Computed values

1. KAgC2 (P4/mmm), (110) surface, 9.0 Å film: r²SCAN+rVV10 CBM depth below vacuum 2.67 eV
2. Pt<sub>5</sub>Se<sub>8</sub>Te<sub>2</sub> (P3m1), neutral platinum vacancy defect (Vac<sub>Pt</sub>) (site 1 of 5), 45-atom host supercell, chemical potentials taken from the elemental phases: rev-vdW-DF2 (remark: doubtful: it includes the strain energy of another functional's geometry) E<sub>form</sub> 2.36 eV
3. Mg<sub>3</sub>Zn<sub>4</sub>Se<sub>7</sub> (R3m), bismuth-for-selenium substitution (Bi<sub>Se</sub>) (site 7 of 7), 1 out of 21: optB88-vdW M<sub>tot</sub> per cell 1 μB, highest spin magnetic moment among all atomic sites 0.557 μB
4. Ga<sub>2</sub>AlPAs<sub>2</sub> (P3m1), neutral arsenic vacancy defect (Vac<sub>As</sub>) (site 3 of 4), 48 atoms/cell: mTASK calculated highest occupied to lowest unoccupied eigenvalue gap 0.000 eV